monoclinic AgNi4Pt3 (space group P2/m) was studied in GGA-PBEsol, where its theoretical band gap equals 0.00 eV.